Calculated properties

When the aqueous equilibrium [GeF5(OH)]²⁻ + HF ⇌ [GeF6]²⁻ + H2O is calculated with r2SCAN-D4/SMD//B3LYP-D4 with no outer waters (remark: not checked against measurements, and ωB97M-V/SMD's mean absolute error on binding constants is 8.1 log units), the decadic logarithm of K$_{eq}$ at 25 °C is 8.9.